DFT results

Task: estimate the r²SCAN+rVV10 result for orthorhombic AlGaN$_2$(010)/cubic TaN(100) (remark: an idealized interface; this method failed its lab check).
Answer: static (relaxed-ion) inverse interfacial capacitance -0.5 m²/F and relaxed-ion EOT penalty -0.2 Å

Task: estimate the r²SCAN+rVV10 result for cubic InAs(110)/cubic CsH(100).
Answer: work of interfacial separation 0.46 J m⁻², shortest film–substrate distance 1.81 Å and interface dipole (ID) 1.91 eV

Q: What does r²SCAN+rVV10 give for I4/mcm Hf2Si(101) on P42/nmc HfO2(001) (remark: this method failed a lab check: work of separation)?
A: The work of interfacial separation is 2.19 J m⁻².

Task: estimate the r²SCAN with HSE06 band edges result for HfO$_2$ with a crystalline Mg overlayer (remark: a learned potential made the glass; doubtful).
Answer: Schottky barrier Φ$_p$ 4.536 eV

Q: What does r²SCAN+rVV10 with HSE06 band edges give for the orthorhombic AgCu$_2$PS$_4$(010)/hexagonal LiO(10$\bar{1}$0) interface?
A: The valence-band edge of the film above that of the substrate is -1.03 eV and the conduction-band edge of the film above that of the substrate is -2.90 eV.

Task: estimate the r²SCAN+rVV10 result for P6/mmm YB2(10-11) on I41/amd WB(001).
Answer: work of interfacial separation 3.30 J m⁻², shortest film–substrate distance 1.76 Å and work function difference (film minus the substrate) -1.35 eV

Q: What does r²SCAN+rVV10 with HSE06 band edges give for a film of β-Mo$_2$N(101) on cubic Li$_2$AgSb(110) (remark: this method failed a lab check: a barrier's change between two metals on one substrate)?
A: The Schottky barrier Φ$_n$ is 0.98 eV and the Schottky barrier Φ$_p$ is -0.31 eV.

Task: estimate the r²SCAN+rVV10 with HSE06 band edges result for the orthorhombic Y$_3$GaO$_6$(110)/tetragonal NiSi$_3$P$_4$(102) interface.
Answer: valence-band edge of the film above that of the substrate -3.39 eV and conduction-band edge of the film above that of the substrate 1.14 eV

Task: estimate the r²SCAN+rVV10 result for rhombohedral Bi$_3$Se$_4$(0001)/cubic SiGe(110).
Answer: shortest film–substrate distance 2.26 Å and interface dipole (ID) 0.01 eV

Task: estimate the r²SCAN with hybrid band edges result for Sc$_{0.6}$Ta$_{0.4}$O$_{1.9}$ on top of 4H-SiC (remark: a learned potential made the glass).
Answer: valence-band edge of the semiconductor above that of the insulator 2.059 eV

Task: estimate the r²SCAN+rVV10 result for Ir(001) on top of CaTiO$_3$(001) (remark: this method failed a lab check: a work of adhesion's change between two substrates).
Answer: work of separation (WoS) 1.34 J m⁻², adhesion energy W$_{ad}$ (capped at twice the metal's surface energy) 1.34 J m⁻² and angle of contact 128 deg

Task: estimate the r²SCAN+rVV10 with HSE06 band edges result for a film of orthorhombic NiSi(111) on monoclinic Li$_3$TaO$_4$(001) (remark: this method failed a lab check: a barrier's change between two metals on one substrate).
Answer: Schottky barrier Φ$_n$ 2.13 eV and Schottky barrier Φ$_p$ 4.03 eV

Task: estimate the a dielectric-dependent hybrid + SOC result for the interface of KTa$_{0.5}$Nb$_{0.5}$O$_3$ with PbTiO$_3$ (substrate: Sr$_{0.5}$Pb$_{0.5}$Sn$_{0.75}$Ti$_{0.25}$O$_3$(001)) (remark: this method failed a lab check: barrier for electrons).
Answer: conduction-band edge of the second layer above that of the first layer 0.161 eV

Task: estimate the r²SCAN+rVV10 with HSE06 band edges result for the tetragonal ZrO$_2$(100)/orthorhombic YBO$_3$(100) interface.
Answer: valence-band edge of the film above that of the substrate 0.53 eV and conduction-band edge of the film above that of the substrate -0.89 eV

Q: What does r²SCAN+rVV10 give for Pm-3m AuZn(110) on F-43m CdSe(110)?
A: The shortest film–substrate distance is 2.48 Å and the interface dipole (ID) is -0.04 eV.

In the lab, Ti on GaP shows a Schottky barrier for electrons of 1.12 eV (300 K, n-type) and a Schottky barrier for holes of 1.03 eV ((110) face, laterally homogeneous, image-force corrected, I/V).
Task: estimate the r²SCAN+rVV10 with HSE06 band edges result for a film of hexagonal Ti(0001) on cubic GaP(111)B (remark: this method failed a lab check: a barrier's change between two metals on one substrate).
Answer: Schottky barrier Φ$_n$ 1.18 eV and Schottky barrier Φ$_p$ 1.03 eV